Simulation summary

When Bi3SbSi6S18 (space group P3, no. 143) is calculated with hybrid DFT (HSE06) (remark: doubtful: the cell and its end members may not have kept one structure), the ΔH_mix relative to Bi2Si3S9 (P63/m) and Sb2Si3S9 (P63/m) is 1.112 meV per atom. We ran LAK on BiSbSi3S9 (space group P63, no. 173) (remark: doubtful: it includes the strain energy of another functional's geometry) and found that its ΔH_mix relative to Bi2Si3S9 (P63/m) and Sb2Si3S9 (P63/m) is 1.798 meV per atom.